{"compound": "Ba3SbO", "space_group": "#63", "method": "r2SCAN+rVV10", "electrons per atom (filled shells, O 2p)": 5.3, "band centre from the Fermi level (filled shells, O 2p) [eV]": -3.58}